Simulation summary

When missing O atom with F added, near the boundary of amorphous SiO2 on amorphous InGaZnO4 (model 2) (1.3 Å into the a-InGaZnO4 from interface 2) is calculated with hybrid DFT (HSE06) (remark: one site in one model; a lower structure may be missing; not checked against measurements), the energy to release F to an interstitial site 7.0 Å into amorphous InGaZnO4, Fermi level at the VBM of amorphous InGaZnO4 is 1.80 eV.